Task: estimate the rev-vdW-DF2 on r2SCAN+rVV10 geometries result for an individual CO molecule on an unsupported graphene monolayer containing a single-ring six-vacancy cluster with 6 N_C substitutions on its rim (remark: r2SCAN+rVV10 missed its lab check on the few such cases measured; partly strain, at r2SCAN+rVV10's lattice constant).
Answer: energy at the top of the permeation barrier, measured from the gas-phase level 0.282 eV and energy barrier Eb for crossing the membrane from the physisorption well 0.48 eV